Simulation summary

r2SCAN + Landauer transport gives the sigma-3 asymmetric tilt grain boundary (771)/(113) with tilt axis [1-10] in fcc Rh (remark: this method missed its lab check) a Sharvin-corrected specific resistance of 0.238 fΩ m², a ⟨R⟩ for electrons impinging from the (771) grain of 35.1 %, a ⟨R⟩ for electrons impinging from the (113) grain of 36.4 % and a Landauer conductance per unit cross-sectional area of 1.500 ×10¹⁵ S/m².
PBE0-D3(BJ)/SMD//B3LYP-D4 predicts that the aqueous reaction H2O2 + SiH2(GeH3)2 → H2O + SiH(OH)(GeH3)2 (undissociated molecules at 1 mol/L in pure water, no explicit solvent) (remark: checked against only a few measurements) has a free-energy change ΔG from reactants to products at 25 °C of -395.4 kJ/mol.
optB88-vdW//r2SCAN+rVV10 gives Mo(CO)6 adsorbed on a full inhibitor layer of (dimethylamino)trimethylsilane (bound by SiMe3(NMe2) → SiC5H14N* + ½ H2; 2.0 per nm²), less one molecule per cell, on clean Mo(110) (in-plane cell area 1.54 nm²) (remark: not checked against measurements; the adsorbed molecule has taken so much charge that it has all but reacted) an energy of molecular adsorption, with negative values meaning bound of -5.03 eV.
r2SCAN+rVV10 gives (Al, F) co-doped rutile TiO<sub>2</sub> with 1 Al replacing Ti and 1 F replacing O in 8 formula units (epitaxial (001) film at a biaxial strain of +2%, most stable of the arrangements tested, Cm phase) (remark: not checked against measurements) a calculated band-gap energy of 2.47 eV.
ωB97M-V//r2SCAN+rVV10 gives the reaction O-H* + (O)2Hf(NMe2)2* → (O)3Hf(NMe2)* + HNMe2 (later ligand exchange; following O-H* + Hf(NMe2)4 → O-Hf(NMe2)3* + HNMe2 and then O-H* + O-Hf(NMe2)3* → (O)2Hf(NMe2)2* + HNMe2; the grafted Hf is bonded to four O of the surface) on monoclinic HfO<sub>2</sub>(-111) with hydroxyl coverages of 2.3 OH/nm² (terminal) and 2.3 OH/nm² (bridging) (in-plane supercell area 1.31 nm²) (remark: not checked against measurements; may be largely strain; the initial surface has a lower form) a net reaction energy to the desorbed, separated products of 1.88 eV and a reaction energy to the adsorbed products, before desorption of 0.05 eV.
ωB97M-V//ωB97X-D3(BJ) predicts that dissociative ionization of gaseous Ti(NH<sub>2</sub>)<sub>4</sub> to Ti(NH<sub>2</sub>)<sub>3</sub>⁺ + NH<sub>2</sub> + 2e⁻ by electron impact (remark: not checked against measurements) has a 0 K thermochemical threshold energy of 10.01 eV.
r2SCAN+rVV10 gives the reaction O-H* + Ru(cymene)(chd) → O-Ru(cymene)(chd·H)* (Ru(cymene)(chd) = (1,3-cyclohexadiene)(p-cymene)ruthenium) on amorphous SiO2 with 4.1 OH per nm² (1.45 nm² cell) (remark: one patch of a glass that a learned potential made; the slab has a lower form) a d_H-C (new bond, product state) of 1.09 Å and a d_Ru-O (new bond, product state) of 2.18 Å.
RPBE//r2SCAN+rVV10 predicts that the etch step HCl(g) → Cl (on 2 Zr) + H (on 1 O) (HCl splitting its H-Cl bond, starting over Zr and O) on clean monoclinic ZrO<sub>2</sub>(001) surface (A<sub>cell</sub> = 1.07 nm²) (remark: not checked against measurements; other bonds change too; the surface is metastable, as it has a lower form) has an energy of the same dissociation (from the separated reactants to its lowest product found, which may be bonded otherwise than in the equation) of -1.62 eV.
RPBE gives methanol adsorbed on clean TiN(100) (molecularly adsorbed at 0.86 per nm²) (remark: the program warned about an electronic state) a closest bonding distance of adsorbate O to surface Ti of 2.45 Å.
r²SCAN gives an O atom (bonded to 3 In and 1 Ga; 3.32 Å from the defect) at an O vacancy (charge +2; the missing O was bonded to 3 In; nearest metals In at 1.9 Å, In at 2.3 Å, In at 2.3 Å, Ga at 3.0 Å and Ga at 3.5 Å) in a-InGaZnO<sub>4</sub> cooled at a rate of 3 × 10¹² K/s (remark: such values missed their lab check; a learned potential made the glass) an electric quadrupole coupling constant C_Q of the O-17 nucleus of 2.63 MHz and an asymmetry parameter η of the electric field gradient tensor of 0.27.
r2SCAN-D4//ωB97X-D3(BJ) predicts that the gas-phase dissociative ionization e⁻ + SiH(OMe)2 → Si(OMe)2⁺ + H + 2 e⁻ (remark: not checked against measurements) has a 0 K thermochemical threshold energy of 10.19 eV.
HSE06+D3(BJ)//r2SCAN+rVV10 gives Au 4-mer on Si(111) with a complete CH<sub>3</sub> termination of one CH<sub>3</sub> on every top Si atom (lowest-energy structure found, unreacted with the surface) (remark: the same calculation in r2SCAN+rVV10 missed its lab check; may include a change of the surface itself) a −E<sub>form</sub> per atom of the adsorbed cluster, relative to isolated adatoms (positive = stable) of 1.43 eV, an average energy per atom needed to remove all atoms of the cluster from the surface to vacuum as free atoms of 1.74 eV and a splitting energy into 2-atom + 2-atom adsorbed clusters of 1.18 eV.
r2SCAN+rVV10 gives oxygen-deficient antipolar Pbca HfO<sub>2</sub> with cation fractions of 3.12% Y and 3.12% Sc compensated by vacancies at 1.56% of the oxygen positions (zero stress, one Hf<sub>30</sub>YScO<sub>63</sub> special quasirandom structure (SQS)) (remark: not checked against measurements) a minimum pseudocubic lattice parameter of 5.003 Å, a pseudocubic lattice parameter b<sub>pc</sub>, with a<sub>pc</sub> ≤ b<sub>pc</sub> ≤ c<sub>pc</sub> of 5.069 Å and a largest pseudocubic lattice parameter of 5.224 Å.
r2SCAN+rVV10//rev-vdW-DF2 gives the reaction Ti(CH3)Cl3(g) + 5 Al(CH3)2Cl(g) + 7/2 H2(g) → TiAl(s) + 4 Al(CH3)Cl2(g) + 7 CH4(g) (remark: this method missed its lab check, putting depositions too far uphill) an electronic reaction energy ΔE<sub>r</sub> of -5.07 eV, a Gibbs free energy of reaction at 200 °C and 1 bar partial pressure of each gas of -4.65 eV, a Gibbs free energy of reaction at 300 °C and 1 bar partial pressure of each gas of -4.68 eV and a Gibbs free energy of reaction at 400 °C and 1 bar partial pressure of each gas of -4.70 eV.
RPBE//rev-vdW-DF2 gives the CHCC(O)CHCCC* fragmentation step giving CHCC(O)CHC* + C2* on an Ir(211) slab (remark: not checked against measurements) a ΔE<sub>rxn</sub> (species adsorbed separately) of -0.43 eV.
r²SCAN gives decohesion at a (110) layer of interstitial hydrogen atoms in indium(III) phosphide (InP) [F-43m, cubic] (H areal density 8.11 nm⁻² or 2 per 2D primitive cell, no net charge, interplanar spacing 2.09 Å at the cut, both faces In/P-terminated, H left on the relaxed surface after cleavage) a Bader charge on H (lower of 2 distinct values) of -0.43 e, a H QTAIM charge (higher of 2 unique values) of -0.33 e, a shortest H-P interatomic distance of 1.414 Å, an outward offset Δz of H from the outermost host atom along the surface normal (lower of 2 unique values) of 0.92 Å, a height h_H relative to the uppermost host atom (maximum of 2 different values) of 1.43 Å and a shortest H-In interatomic distance of 1.728 Å.
harmonic transition-state theory on RPBE//rev-vdW-DF2 gives CH<sub>2</sub>CO* → CHCO* + H* on Ru(10-11) a log10 of the forward rate constant in s⁻¹ at 200 °C of 8.3, a log10 of the forward rate constant in s⁻¹ at 300 °C of 9.1, a log10 of the forward rate constant in s⁻¹ at 400 °C of 9.8, a log₁₀(k_−1/s⁻¹), reverse step, per site with θ = 1 for each reacting adsorbate, T = 300 °C of 6.4 and a log10 of the reactive sticking coefficient at 300 °C of 0.0.
HSE06 ΔSCF on HSE06+D3(BJ) geometries predicts that an O atom (bonded to 3 Hf at 2.15 to 2.31 Å; 0.0 Å from the defect's centre; 2.0 Å into the amorphous HfO2 from the interface) at an O dangling bond (backed by three Hf) (charge -1; 2.0 Å into the amorphous HfO2 from the interface) in a stack of a-HfO<sub>2</sub>-coated WS<sub>2</sub> monolayer (remark: atoms' shifts narrowly missed their lab check; one small model of the interface) has a ΔBE (O 1s, same atom, with defect minus without) of -2.54 eV.
PBE0-D3(BJ) predicts that the gas-phase reaction GeCpCl3 → GeCl3 + Cp (remark: not checked against measurements) has a bond dissociation enthalpy at 298 K of 244.0 kJ/mol and a reaction entropy at 298 K and 1 bar of 194 J/(mol K).
ωB97X-D3(BJ) gives the ligand redistribution SiHCl<sub>3</sub>(g) + AlI<sub>3</sub>(g) → SiHCl<sub>2</sub>I(g) + AlClI<sub>2</sub>(g) a Si–Cl interatomic distance for the bond that reacts in the first reactant of 2.03 Å, a Mayer's bond order for the reacting silicon-chlorine bond in the first-listed reactant of 1.22, an atomic charge of Si in the first reactant from Hirshfeld population analysis of 0.35 e, a length of the aluminum–iodine bond that reacts in the second reactant of 2.43 Å, a second-reactant Mayer bond order for the Al–I bond that undergoes reaction of 1.29 and a net atomic charge of Al in the second reactant from Hirshfeld analysis of 0.35 e.
HSE06 predicts that Ni<sub>6</sub>Si<sub>2</sub>B [P-62m, hexagonal] (r2SCAN-relaxed structure) has a ballistic conductance per unit area across the (0001) plane of 0.849 ×10¹⁵ S/m², a ballistic conductance per unit area across the (10-10) plane of 0.534 ×10¹⁵ S/m², a ballistic conductance per unit area across the (11-20) plane of 0.548 ×10¹⁵ S/m² and a ballistic conductance per unit area across the (10-11) plane of 0.785 ×10¹⁵ S/m².
scalar-relativistic PBE0 gives a single gas-phase pair of neutral I and Xe atoms (lowest state found, referenced to the free atoms) (remark: not checked against measurements) a V(r = 2.4 Å) of 2.874 eV, a V(r = 2.6 Å) of 1.318 eV, a V(r = 2.8 Å) of 0.547 eV, a V(r = 3 Å) of 0.186 eV, a V(r = 3.25 Å) of 0.012 eV and a V(r = 3.5 Å) of -0.033 eV.
ωB97M-V//ωB97X-D3(BJ) gives the gas-phase dissociation Ru(CO)4(PMe3)⁻ → Ru(CO)3(PMe3)⁻ + CO (remark: not checked against measurements; the ion is at best metastable; a dipole-bound anion wouldn't show in this basis) a fragmentation energy at 0 K of 0.25 eV.
r2SCAN+SOC + Boltzmann transport with a constant mean free path gives Zr5AgPb3 [P63/mcm] (r2SCAN structure) (remark: not checked against measurements) a transverse ordinary magnetoresistance Δρ/ρ<sub>0</sub> (three-axis mean, B × mean free path = 100 T·nm) of 4.3 %, a transverse ordinary magnetoresistance Δρ/ρ<sub>0</sub> (three-axis mean, B × mean free path = 1000 T·nm) of 93 %, a longitudinal orbital MR (three-axis average, field × mean free path = 100 T nm) of 2.0 % and a longitudinal orbital MR (three-axis average, field × mean free path = 1000 T nm) of 33 %.